{"formula": "Hf3Ca2O8", "sg": "#12", "xc": "MS0", "calculated band-gap energy [eV]": 4.71}
{"formula": "BaPd2Al3", "sg": "P6/mmm", "xc": "r2SCAN", "volume per atom [Å³/atom]": 20.1}
{"formula": "Ta6CN5", "sg": "#38", "xc": "PET-MAD-S 1.6 (machine-learned potential)", "volume per atom [Å³/atom]": 11.6}
{"formula": "BaSiO3", "sg": "R-3m", "case": "-4.5% uniaxial strain along [1-100], other dimensions held", "xc": "AM05", "calculated smallest direct gap [eV]": 4.261}